DFT results

At the ωB97X-D3(BJ) level, the activated complex through which RhF₆ and Ga(CH₃)₃ exchange ligands in the gas phase to form Rh(CH₃)F₅ and Ga(CH₃)₂F (quartet path, step 1 of 2) shows a Rh-F distance (bond that the reaction breaks) of 1.96 Å, a Rh-F Mayer bond order (bond that the reaction breaks) of 0.50, a Ga-C distance (bond that the reaction breaks) of 1.94 Å, a Ga-C Mayer bond order (bond that the reaction breaks) of 1.14, a Rh-C distance (bond that the reaction forms) of 4.07 Å and a Rh-C Mayer bond order (bond that the reaction forms) of 0.00.

According to ωB97X-D3(BJ), the product complex for the gas-phase protonolysis reaction Rh(CH₃O)F₅ + CH₃OH → Rh(CH₃O)₂F₄ + HF (doublet state) (remark: spin-contaminated) has a Rh-F distance (bond that the reaction breaks) of 3.56 Å, a Rh-F Mayer bond order (bond that the reaction breaks) of 0.02, a H-O distance (bond that the reaction breaks) of 2.75 Å, a H-O Mayer bond order (bond that the reaction breaks) of 0.00, a Rh-O distance (bond that the reaction forms) of 1.98 Å and a Rh-O Mayer bond order (bond that the reaction forms) of 0.57.